We ran r²SCAN on HfZrO in P21/c (face: (0 1 0)) and found that its minimum surface energy among terminations of the (010) plane is 1.43 J m⁻² and its work function of the most stable (010) termination is 3.96 eV.
When CaCuSi2 in Cmcm (face: (0 1 0)) is calculated with r²SCAN, the minimum surface energy among terminations of the (010) plane is 0.97 J m⁻² and the work function of the most stable (010) termination is 1.89 eV.
We ran r2SCAN+rVV10 on CeInSb2 in C2221 (face: (0 1 0)) and found that its minimum surface energy among terminations of the (010) plane is 0.52 J m⁻² and its work function of the most stable (010) termination is 4.25 eV.
When LuIn2 in Cmmm (face: (0 1 0)) is calculated with r2SCAN+rVV10, the minimum surface energy among terminations of the (010) plane is 1.12 J m⁻².